We ran HSE06+SOC on the In$_{0.5}$Al$_{0.0625}$Ga$_{0.4375}$As/AlSb$_{0.4375}$As$_{0.5625}$ heterojunction on InP(001) and found that its CBM of AlSb0.4375As0.5625 relative to In0.5Al0.0625Ga0.4375As is 0.765 eV, its VBM of In0.5Al0.0625Ga0.4375As relative to AlSb0.4375As0.5625 is 0.0452 eV, its calculated band gap of In$_{0.5}$Al$_{0.0625}$Ga$_{0.4375}$As is 0.742 eV and its calculated band gap of AlSb0.4375As0.5625 is 1.55 eV.